Calculated properties

With r2SCAN+rVV10, we obtain for one N2 molecule in densified amorphous SiO2 network (bottleneck geometry for a single cell: centre to nearest atom of the empty glass 1.85 Å, ring composition 7 Si and 7 O, shortest guest–glass separation N···O 2.38 Å) (remark: the glass is a bond-switching model) a length of the jump through the saddle point of 7.2 angstrom, a net displacement of the most displaced host atom in the barrier-crossing event of 0.3 angstrom, a hopping barrier for that one jump from its shallower minimum, using coarser settings of 2.07 eV and a saddle-point energy of that single hop relative to its lower-energy endpoint (lower-precision settings) of 2.11 eV.
Calculations on an O atom (bonded to 3 In and 1 Zn; 2.41 Å from the defect) at interstitial H (charge -1; as H on metal; nearest metals Zn at 1.6 Å, Zn at 1.8 Å, In at 2.7 Å, In at 2.7 Å and Zn at 3.2 Å) in InGaZnO4 in the amorphous state with HSE06 on r2SCAN geometries (remark: such values missed their lab check; a learned potential made the glass; usually not the lowest form at this charge; includes a lasting rearrangement of the glass) yield a ¹⁷O quadrupolar coupling constant C_Q of 3.32 MHz.